First-principles data

Crystal, Theory, Result
gaseous NbBr, r2SCAN-D4//PBE0-D3(BJ), energy of the broken-symmetry triplet relative to the quintet 60.2 kJ/mol
gaseous WI2, r2SCAN-D4//PBE0-D3(BJ), energy of the broken-symmetry triplet relative to the quintet 61.7 kJ/mol
gaseous MoO, PBE0-D3(BJ), energy of the broken-symmetry triplet relative to the quintet 44.0 kJ/mol; energy of the broken-symmetry singlet relative to the quintet 78.6 kJ/mol